First-principles data

[B3LYP] OSSn [No. 198], +3% uniaxial strain along [110]: calculated direct gap Eg,dir = 1.261 eV
[DFT (r2SCAN)] Ga5InN6 [No. 156], +1.5% biaxial strain in the (0001) plane: cell length a = 3.292 Å, c-axis length = 15.81 Å, density ρ = 6.123 g/cm^3, average nearest-neighbor distance = 1.966 Å, smallest first-neighbour distance of indium = 2.084 Å, first-shell In bond distance (max.) = 2.186 Å
[DFT (LDA)] Au2O4SnSr [No. 164]: formation energy per atom = -1.24 eV atom⁻¹
[DFT (PBEsol)] HfN5NbTi2Zr [No. 44], +2% uniaxial strain along [010]: electronic density of states near the Fermi level (within about 0.2 eV) = 0.402 states/eV per atom, strain-induced change in total energy = 7.163 meV per atom, uniaxial stress (+ tensile, − compressive) = 10.95 GPa
[DFT (PBEsol)] ReO3-type F3Sc: G_Hill = 43.03 GPa, Young's modulus (Voigt–Reuss–Hill average) = 112.4 GPa, elastic stiffness coefficient c11 = 253.6 GPa, elastic stiffness coefficient c12 = 18.29 GPa, elastic stiffness coefficient c44 = 18.49 GPa
[DFT (PBEsol)] CdMg2S5Zn2 [No. 160]: calculated band gap = 1.71 eV
[MACE-MPA-0 (machine-learned potential)] Ba2FeO6Zr [No. 225], at 12 GPa: volume per atom = 13.0 Å³ per atom
[DFT (r2SCAN)] AlLu2O6Sc [No. 87], at 6 GPa: volume per atom = 10.6 Å³ per atom
[DFT (PBEsol)] CoMnNi6 [No. 25], -1% uniaxial strain along [010]: electronic density of states near the Fermi level (within about 0.2 eV) = 1.194 states/eV per atom, spin polarization near the Fermi level = -53.97 %, max. atomic spin moment ms = 3.004 μ_B, strain-induced change in total energy = 0.914 meV per atom, uniaxial stress (+ tensile, − compressive) = -2.848 GPa
[PET-OMat-S+D3(BJ) (machine-learned potential)] AlB5N6 [No. 156], +2% uniaxial strain along [1-100], other dimensions held: strain-induced change in total energy = 5.873 meV per atom, uniaxial stress (+ tensile, − compressive) = 13.93 GPa
[DFT (PBE)] AuNa5Sb2 [No. 166]: volume per atom = 28.0 Å³ per atom
[GFN1-xTB (tight binding)] WMo3S6Se2 [Pmm2], +2.4% shear strain between [100] and [001] (remark: doubtful: it relaxed to a cell whose proportions differ from the given one's by over 8%): calculated band gap = 1.18 eV
[vdW-DF-cx] θ-CuGa2, -2.25% biaxial strain in the (001) plane, other dimensions held: softest optical mode frequency at q = 0 (negative if unstable) = 71.11 cm⁻¹
[DFT (PBEsol)] fcc Pt: cell length a = 3.917 Å, density ρ = 21.57 g/cm^3, average nearest-neighbor distance = 2.770 Å [expt.: a = 3.924 Å (291 K, X-ray diffraction), density = 21.45 g/cm³ (pure)]
[DFT (PBEsol)] CSiO4 [F-43m] (remark: doubtful): harmonic mean of the directional hole effective masses = 1.414 m_0
[DFT (r2SCAN)] FeNbO6Sr2 [No. 123], +4.5% biaxial strain in the (110) plane: electronic density of states near the Fermi level (within about 0.2 eV) = 0.153 states/eV per atom, spin polarization near the Fermi level = -63.98 %, max. atomic spin moment ms = 4.001 μ_B, strain-induced change in total energy = 42.66 meV per atom, average of the two in-plane principal stresses (tension taken as positive) = 11.33 GPa